Computed values

[r2SCAN] HfNiRh2(111) surface in P4/mmm, #123: r²SCAN adsorption energy of H = -0.92 eV, r2SCAN Ead(CO) = -2.514 eV, difference in adsorption energy (H minus CO) at the r2SCAN level = 1.59 eV
[r2SCAN] Zr5Sb3P in P63/mcm, (21-30) surface: surface energy σ = 1.3 J/m2